rVV10 gives ordered AlSe$_{0.5}$S$_{0.5}$ (P3m1, no. 156) (with the lattice vectors of Ga$_{2}$SeS) a calculated minimum direct band gap of 1.669 eV.
hybrid DFT (HSE06) predicts that HfTi2InC (P4/mmm) has a calculated energy gap of 0.00 eV.
SCAN gives AlB$_{3}$PAs$_{3}$ (Pm, no. 6) (remark: doubtful: it includes the strain energy of another functional's geometry) an enthalpy of formation of -0.05 eV per atom.
SevenNet-l3i5 (machine-learned potential) predicts that LaYGe$_{2}$ (Amm2, no. 38) has an atomic volume of 25.2 Å³ per atom.
DFT (r2SCAN) predicts that TiGe$_{2}$ (I4/mmm, no. 139) has an enthalpy of formation of -0.21 eV per atom.
optB88-vdW predicts that BaPb$_{2}$F$_{6}$ (Immm, no. 71) has an enthalpy of formation of -3.14 eV per atom.
DFT (r2SCAN) gives TiMn2S6 (P-3m1) (remark: doubtful: it includes the strain energy of another functional's geometry) an enthalpy of formation of -1.02 eV per atom.
B3LYP gives NaGaGeS$_{4}$ (I$\bar{4}$, no. 82) an atomic volume of 25.8 Å³ per atom.
hybrid DFT (HSE06) predicts that EuAgTeF (P4/nmm) (on the lattice of EuAgSeF) has a total magnetic moment per atom of 1.75 μB per atom.
hybrid DFT (HSE06) predicts that Sc$_{8}$In (I4/mmm, no. 139) has a calculated energy gap of 0.00 eV.
hybrid DFT (HSE06) gives SrCuGe (I4$_{1}$md, no. 109) an electronic density of states near the Fermi level (within about 0.2 eV) of 0.391 states/eV per atom.
N12 gives tiemannite (HgSe) (uniaxial strain ε = -1% along [111]) a minimum optical phonon frequency ω$_{min}$ at the Γ point (imaginary modes negative) of 117.6 cm⁻¹.
DFT-PBEsol predicts that NbPt$_{2}$ (I4/mmm, no. 139) has an electronic density of states near the Fermi level (within about 0.2 eV) of 0.478 states/eV per atom, a ⟨v$_{F}$⟩ of 4.697 10⁵ m/s, a VRH shear modulus G of 69.99 GPa, an E$_{VRH}$ of 193.0 GPa, an elastic stiffness constant C$_{11}$ of 305.4 GPa and an elastic stiffness constant C$_{12}$ of 286.1 GPa.
DFT (r2SCAN) predicts that MgZn4Se3Te2 (R3m) (+1% biaxial strain in the (0001) plane) has a calculated minimum direct band gap of 1.152 eV.
GW (G₀W₀@r2SCAN) gives SrScInSnO$_{6}$ (R3, no. 146) a calculated energy gap of 4.35 eV.
DFT (r2SCAN) predicts that Hf$_{2}$CrMn$_{3}$ (R$\bar{3}$m, no. 166) (uniaxial strain ε = +1.5% along [1$\bar{1}$00]) (remark: doubtful) has a total magnetic moment per atom of 0.59 μB per atom.